First-principles data

Within r²SCAN, KRb3SeSO6 in P3m1 (remark: doubtful: the cell and its end members may not have kept one structure) is found to have a mixing enthalpy with respect to P3m1 K₄SeSO₆ and P3m1 Rb₄SeSO₆ of -13.89 meV per atom.